LiMgSn (F-43m), elements: Mg and Sn
functional: r²SCAN
minimum Mg/Sn site-exchange energy: 0.42 eV